DFT results

bare (010) face of beta-Ga$_{2}$O$_{3}$, surface Ga atom (bonded to 3 O, and to N of the adsorbate; level with the adsorbate-free surface's top heavy atom; Ga-O 1.78 to 1.88 Å, Ga-adsorbate N 2.05 Å) beside reacted SiMe2(NMe2)2 (split into C4H12NSi (on Ga and O) and C2H6N (on Ga)), coverage 0.73 per nm²; PBEsol ΔSCF on r²SCAN+rVV10 geometries (remark: its lab check passed, but had no case like this; the surface is metastable, as it has a lower form; other products may be lower); Ga 2p3/2 BE shift from the substrate signal: -0.14 eV
bare GaN(10$\bar{1}$0) surface, surface Ga atom (bonded to 3 N, and to Cl of the adsorbate; level with the adsorbate-free surface's top heavy atom; one of 2 alike) beside intact adsorbed TiCl4, coverage 1.01 per nm²; PBEsol ΔSCF on r²SCAN+rVV10 geometries (remark: its lab check passed, but had no case like this; partly dissociated, with a bond stretched by over 18%); Ga 2p3/2 BE shift from the substrate signal: 0.29 eV
amorphous InGaZnO4 with 6.9 OH per nm², surface Ga atom (bonded to 3 O, and to O of the adsorbate; 0.9 Å below the adsorbate-free surface's top heavy atom) beside the adsorbed product of the step O-H* + O-AlMe(OiPr)* → (O)2Al(OiPr)* + CH4 (earlier: AlMe2(OiPr) monomer binds at O-H and loses Me as CH4), coverage 0.86 per nm²; r²SCAN ΔSCF on r²SCAN+rVV10 geometries (remark: its lab check passed, but had no case like this; one small patch, and a learned potential made the glass; the surface is metastable, as it has a lower form; the product may have lower forms); Ga 2p3/2 BE shift from the substrate signal: 1.02 eV; Ga 2p3/2 CLS in the initial-state approximation, relative to the substrate peak: 0.55 eV; Ga 2p3/2 final-state shift vs. the substrate line: 0.47 eV